Al5AuLaNi (space group Imm2) | DFT-r2SCAN | average interband ε₂ between 800 and 2500 nm: 23